First-principles data

GGA-PBEsol predicts that the band of the O-H stretch of OH bonded to Hf (one mode per cell) at the reacting site after the step O-Hf(OMe)3* + H2O → O-Hf(OH)(OMe)2* + MeOH (earlier: Hf(OMe)4 monomer binds at O-H and loses OMe as MeOH) on low-cristobalite SiO$_{2}$(101) (single-silanol coverage: 4.9 nm⁻²) (1.6 nm² cell) (remark: not checked against measurements; the product may have lower forms) has an infrared intensity (per cell, field normal to the surface) of 18 km/mol.

rev-vdW-DF2 gives the band of the N-H stretch of hydrogen-bonded NH bonded to two Si (the higher in wavenumber of 2 such; one mode per cell) at the reacting site after the step N-H* + SiHCl3 → N-SiHCl2* + HCl on β-Si$_{3}$N$_{4}$(0001) with surface densities of 6.0 nm⁻² for NH$_{2}$ and 6.0 nm⁻² for NH (1.5 nm² cell) (remark: not checked against measurements; the product may have lower forms) an infrared intensity (per cell, field normal to the surface) of 25 km/mol.